Computed values

TiN in Fm-3m, decohesion at a (100) layer of platinum atoms substituting for titanium, 2.79 Pt per nm² or 1 per 4 primitive cells of the plane, neutral cell, cut between atomic planes 2.12 Å apart, with Ti and N outermost on both sides / r²SCAN (remark: not checked against measurements) / segregation energy per Pt atom from the bulk to the relaxed fracture surface (negative for an embrittler) -2.06 eV / relative change in relaxed work of separation with respect to the pure crystal -31.2 % / relaxed work of separation W_sep (both surfaces combined) 2.04 J m⁻²